First-principles data

| formula | space group | method | calculated band-gap energy [eV] |
|---|---|---|---|
| MoAl₅ | P321 | PBEsol | 0.00 |